Computed values

When N$_{3}$TiW$_{2}$ [Cm] is calculated with r2SCAN, the E$_{form}$ is -0.90 eV/atom.
When rhombohedral lanthanum aluminum oxide [R-3c] (applied [1-100]–[11-20] shear of +1.5%) is calculated with r2SCAN, the computed E$_{g}$ (direct) is 4.246 eV. Experimentally, unstrained LaAlO3 (perovskite, R-3c) has a band gap of 5.6 eV.
We ran SOGGA11 on Ge2C [I-4m2] and found that its cell volume per atom is 14.9 A^3/atom.
We ran PET-OMat-S (machine-learned potential) on Sc4P3N [Pm-3m] (remark: doubtful: the cell and its end members may not have kept one structure) and found that its formation energy referenced to the Fm-3m phases of ScN and ScP is 257.9 meV atom⁻¹.
We ran HSE06 on BaNb2O6 [C2/m] (-0.8% uniaxial strain along [001]) and found that its longest center-to-vertex distance in the O coordination polyhedron is 2.186 Å and its mean transverse strain ε$_{trans}$ is 0.141 %.
When MgNbSb [P4/nmm] is calculated with HSE06, the E$_{form}$ is -0.39 eV/atom.
When monoclinic barium carbonate is calculated with PBEsol, the static k value is 8.1. When BaCO3 (Pnma) is measured, the static permittivity is 8.53 (291 K, at 200 kHz).
When CsF$_{6}$LiPt [P312] is calculated with LDA, the computed band gap is 2.60 eV.